Simulation summary

[HSE06] orthorhombic caesium lead chloride [Pnma]: calculated Eg (direct) = 3.13 eV, bandgap calculated with spin–orbit coupling (SOC) = 1.96 eV, calculated direct band gap with SOC = 1.96 eV
[HSE06] Na2Tl2OBr2 [I4/mmm]: calculated Eg (direct) = 3.21 eV, bandgap calculated with spin–orbit coupling (SOC) = 2.97 eV, calculated direct band gap with SOC = 3.01 eV
[HSE06] CoAuSe2 [P63/mmc]: calculated Eg (direct) = 1.84 eV, bandgap calculated with spin–orbit coupling (SOC) = 0.34 eV, calculated direct band gap with SOC = 1.81 eV
[HSE06] Zr2NiPdSn2 [Pm]: calculated Eg (direct) = 0.51 eV, bandgap calculated with spin–orbit coupling (SOC) = 0.39 eV, calculated direct band gap with SOC = 0.50 eV
[HSE06] CsI3Li2 [P-4m2]: calculated Eg (direct) = 5.15 eV, bandgap calculated with spin–orbit coupling (SOC) = 4.82 eV, calculated direct band gap with SOC = 4.82 eV
[HSE06] C24H16F4N2O4 [P-1]: calculated Eg (direct) = 4.09 eV, bandgap calculated with spin–orbit coupling (SOC) = 4.06 eV
[HSE06] ordered Cs0.5Li0.5CuCl2 [I222]: calculated Eg (direct) = 4.66 eV, bandgap calculated with spin–orbit coupling (SOC) = 3.95 eV
[r²SCAN+U] CuFeLi2O4 [P2/m]: calculated Eg (direct) = 0.80 eV
[GW (G0W0 from r²SCAN)] Ca5Ga6O14 [Cmc2_1]: calculated Eg (direct) = 5.82 eV, Z_VBM = 0.78, QP renormalization factor Z_CBM = 0.85, bandgap calculated with spin–orbit coupling (SOC) = 5.81 eV, calculated direct band gap with SOC = 5.81 eV
[r²SCAN] Pb3S12Sn3Y2 [Pmc2_1]: calculated Eg (direct) = 0.99 eV, bandgap calculated with spin–orbit coupling (SOC) = 0.97 eV
[HSE06] TbBr2Cl [C2/m] (remark: 4f levels left out): calculated Eg (direct) = 5.06 eV
[HSE06] Sc7Cl10 [C2/m]: calculated Eg (direct) = 0.53 eV
[HSE06] Br8CeHg2K [P-1]: calculated Eg (direct) = 3.12 eV
[HSE06] C12N2Br2F8 [P21/c]: calculated Eg (direct) = 2.90 eV, bandgap calculated with spin–orbit coupling (SOC) = 2.83 eV
[HSE06] Pd3S8V2 [P-3m1]: calculated Eg (direct) = 2.25 eV, bandgap calculated with spin–orbit coupling (SOC) = 1.71 eV
[HSE06] K2TcI6 (potassium hexaiodotechnetate) [P2_1/c]: calculated Eg (direct) = 2.03 eV
[r²SCAN+rVV10] ordered RbAsSe1.5S0.5 [P1]: calculated Eg (direct) = 1.98 eV
[r²SCAN+rVV10] C10H10FN2O2V [C2/c]: calculated Eg (direct) = 3.67 eV
[HSE06] BiCs3Se3 [P2_13]: calculated Eg (direct) = 2.84 eV, bandgap calculated with spin–orbit coupling (SOC) = 2.54 eV, calculated direct band gap with SOC = 2.54 eV
[HSE06] C22H12Cl2 [P2_1/c]: calculated Eg (direct) = 1.06 eV, bandgap calculated with spin–orbit coupling (SOC) = 1.06 eV
[GW (G0W0 from r²SCAN)] LiNdO4Ti [P4/nmm] (remark: 4f levels left out): calculated Eg (direct) = 4.72 eV, Z_VBM = 0.75, QP renormalization factor Z_CBM = 0.76
[HSE06] AcBeH5 [R-3c]: calculated Eg (direct) = 3.72 eV, bandgap calculated with spin–orbit coupling (SOC) = 3.03 eV, calculated direct band gap with SOC = 3.72 eV
[GW (G0W0 from r²SCAN)] O3RhY [Pnma]: calculated Eg (direct) = 2.12 eV, Z_VBM = 0.71, QP renormalization factor Z_CBM = 0.72, bandgap calculated with spin–orbit coupling (SOC) = 2.11 eV, calculated direct band gap with SOC = 2.11 eV
[r²SCAN+rVV10] InF (indium(I) fluoride) [P6_3/m]: calculated Eg (direct) = 1.71 eV
[HSE06] Zn(N3)2 (zinc diazide) [C2]: calculated Eg (direct) = 5.01 eV, bandgap calculated with spin–orbit coupling (SOC) = 4.98 eV
[HSE06] F8K3Pa [I4/mmm]: calculated Eg (direct) = 6.77 eV, bandgap calculated with spin–orbit coupling (SOC) = 6.57 eV, calculated direct band gap with SOC = 6.57 eV
[HSE06] HfNa2S4Sr [P2/m]: calculated Eg (direct) = 2.24 eV, bandgap calculated with spin–orbit coupling (SOC) = 2.24 eV, calculated direct band gap with SOC = 2.24 eV
[HSE06] ordered Mg0.5Zn0.5MnO3 [R3]: calculated Eg (direct) = 3.62 eV
[HSE06] HoI6NaTl2 [R3] (remark: 4f levels left out): calculated Eg (direct) = 4.11 eV, bandgap calculated with spin–orbit coupling (SOC) = 3.64 eV, calculated direct band gap with SOC = 3.72 eV
[HSE06] Ag2F5Pd [C2/c]: calculated Eg (direct) = 2.76 eV
[HSE06] C30H24N4O2 [P1]: calculated Eg (direct) = 3.16 eV, bandgap calculated with spin–orbit coupling (SOC) = 3.15 eV
[HSE06] C8H7NO3 [Pc]: calculated Eg (direct) = 4.05 eV, bandgap calculated with spin–orbit coupling (SOC) = 4.05 eV